DFT results

RbKZn<sub>2</sub>As<sub>2</sub> [No. 164] by TASK => calculated band gap 1.72 eV